Simulation summary

## ScHfAg (No. 62), (001) slab, 12.0 Å slab
HSE03 results
electron work function: 3.72 eV

## LaCoGe2 (Cmcm), (001) surface, 12.6 Å film
DFT (LDA) results
electronic density of states near the Fermi level (within about 0.2 eV): 0.824 states/eV per atom

## CaCuO2 (P4/mmm), Na substituting for Cu, 1 in 8
DFT-r2SCAN results
energy of substitution: -0.66 eV

## TaCu3Zn2 (No. 123), Ti replacing Ta, on 1 of 4 sublattice sites
DFT-r2SCAN results
lattice parameter a: 2.813 angstrom
c: 9.975 angstrom
⟨d⟩ from the doped site to its 12 NNs: 2.746 angstrom
change in cell volume per atom: -0.420 %

## Ta5W2VC8 (No. 8), neutral vacant C site (next to 3 Ta and 3 W), 48-atom cell, chemical potentials of the pure elements
mBEEF results
remark: doubtful: it includes the strain energy of another functional's geometry
E_f: -0.42 eV

## YAlGe2O7 (No. 5), neutral vacant Ge site, 33-atom cell, chemical potentials of the pure elements
DFT-PBEsol results
E_f: 11.16 eV

## Ti5C4O (No. 71), (001) slab, 15.2 Å slab
DFT-PBEsol results
surface energy γ: 3.71 J/m²

## Na2Li2HfO4 (C2/m), (001) surface, 6.1 Å film
DFT-r2SCAN results
ionization potential (IP): 4.39 eV

## BeHg3S4 (No. 8), neutral interstitial H, calculated in a cell of 32 atoms
r2SCAN+D3(BJ)-ATM results
calculated largest gap near E_F: 0.641 eV
calculated HOMO-LUMO energy gap ΔE_HL: 0.000 eV

## Mg5Y (No. 155), (10-10) slab, 9.6 Å slab
mTASK results
electron work function: 2.87 eV

## CuClI (No. 2), (100) slab, 16.2 Å slab
DFT (LDA) results
electronic density of states near the Fermi level (within about 0.2 eV): 0.951 states/eV per atom

## PdNiCu2 (No. 166), (10-10) slab, 4.5 Å slab
DFT-PBEsol results
surface energy γ: 1.99 J/m²

## Ba3FeO4 (No. 167), Cu replacing Fe, on 1 of 4 sublattice sites
DFT-HSE06 results
calculated HOMO-LUMO energy gap ΔE_HL: 1.623 eV
net spin magnetization integrated over the cell: 13 Bohr magnetons
maximum spin magnetic moment on a single atom: 3.505 Bohr magnetons

## VNiGa (I4mm), (110) surface, 3.8 Å film
DFT (LDA) results
electron work function: 4.48 eV

## In3AsSb2 (No. 1)
DFT-PBEsol results
electronic density of states near the Fermi level (within about 0.4 eV): 0.415 states/eV per atom

## Ti5Ge3 (No. 193), Nb replacing Ti (8-fold site), on 1 of 20 sublattice sites
DFT-HSE06 results
electronic density of states near the Fermi level (within about 0.4 eV): 0.430 states/eV per atom

## KAlSeS (No. 5)
DFT-r2SCAN results
threshold energy for strong absorption (10 per micrometer): 4.655 eV
reflectivity R(λ = 589 nm): 12.04 %
refractive index at 589 nm: 2.063
extinction coefficient at 589 nm: 0.000
refractive index at 193 nm: 2.535
extinction coefficient at 193 nm: 1.272

## MgCuIn4 (No. 140), neutral vacant Cu site, 24-atom cell, chemical potentials of the pure elements
SevenNet-0 (machine-learned potential) results
E_f: 0.23 eV

## KLiMnCl6 (No. 149), (11-20) slab, 9.3 Å slab
DFT-r2SCAN results
remark: doubtful: the cell's symmetry or starting geometry may have kept it from a lower structure
ionization potential (IP): 7.24 eV

## HfSnS3Te (No. 8)
HLE17 results
electronic density of states near the Fermi level (within about 0.4 eV): 0.078 states/eV per atom

## TiMoSn (I4/mmm)
SevenNet-0 (machine-learned potential) results
mean atomic volume: 19.9 A^3/atom

## CrHfCN (No. 156), neutral Hf antisite on the Cr site (site 1 of 3), calculated in a cell of 48 atoms
MS-PBEl results
electronic density of states near the Fermi level (within about 0.4 eV): 0.196 states/eV per atom
spin polarisation near the Fermi level: 25.22 %
net spin magnetization integrated over the cell: 29.47 Bohr magnetons
maximum spin magnetic moment on a single atom: 2.716 Bohr magnetons

## Zr4Zn2S (No. 12), (100) slab, 4.4 Å slab
vdW-DF3-opt2 results
electronic density of states near the Fermi level (within about 0.2 eV): 1.209 states/eV per atom

## Li2CaThTe4 (P2/m)
DFT-r2SCAN results
lattice parameter a: 7.507 angstrom
unit cell dimension b: 4.490 angstrom
c: 7.676 angstrom